Calculated properties

Formula	Case	Functional	Remark	Smallest distance between an silicon atom and any nickel atom [angstrom]	Smallest distance between an silicon atom and any aluminum atom [angstrom]	Δδn (normal expansion, relative to clean GB) [angstrom]
Si substituting for Ni at the Σ7 (321)[-111] symmetric tilt grain boundary in CsCl-type NiAl	3.26 solute atoms per nm²	r2SCAN meta-GGA	the solute changed the boundary's structure	2.29	2.48	0.29